YLuAl6 in P-6m2 by PBEsol → mean atomic volume 18.7 Å^3/atom
Lu2TeS in R3m by PET-MAD-S 1.6 (machine-learned potential) → mean atomic volume 23.1 Å^3/atom
Ba2NF in R-3m, at 8 GPa by r2SCAN+D4 → mean atomic volume 20.3 Å^3/atom
H4SnNCl3 in R3, at 1.5 GPa by HSE06+D3 → mean atomic volume 18.0 Å^3/atom